DFT results

Ag2 Al2 Se3 Te1 [C2], biaxially strained by -2% in the (001) plane / GGA-PBEsol / computed lowest direct band-gap energy E_dir: 1.098 eV
Al1 B1 P2 [P-4m2], biaxially strained by +1% in the (001) plane / WC / computed lowest direct band-gap energy E_dir: 0.672 eV
Ba4 Cd1 Te5 [I4/mmm] / DD-RSH-CAM / computed lowest direct band-gap energy E_dir: 1.829 eV
B2 Cd1 O6 Pb1 [R-3] / r²SCAN / computed lowest direct band-gap energy E_dir: 2.373 eV
As1 B4 P1 Sb2 [R3m], under uniaxial strain of +0.5% in the [11-20] direction / r²SCAN / computed lowest direct band-gap energy E_dir: 1.352 eV
Al5 As1 Bi2 P2 [I-4m2], in the unit cell of Al5P2AsSb2 / GW (G0W0@r2SCAN) / computed lowest direct band-gap energy E_dir: 1.062 eV
Cd1 Cs2 S2 [Ibam] / r2SCAN50 / computed lowest direct band-gap energy E_dir: 5.745 eV
MgSO4 [Cmcm] / HSE / computed lowest direct band-gap energy E_dir: 7.828 eV